Computed values

Q: What does PET-OMAD-S (machine-learned potential) give for CLa$_{2}$MgN (space group #67) (superlattice with 2/2 periodicity)?
A: The enthalpy of formation is -0.4 eV per atom.

Q: What does r2SCAN give for cadmium germanium nitride (space group #122)?
A: The atomic volume is 13 A^3/atom.

Q: What does MS2 give for RhAl2 (space group Fm-3m)?
A: The near-Fermi-level density of states (DOS, window half-width ≈ 0.4 eV) is 0.454 states/eV per atom.

Q: What does PBEsol give for Ti2CdAu (space group P21/m) (4 + 4 superlattice)?
A: The calculated energy band gap is 0.0 eV.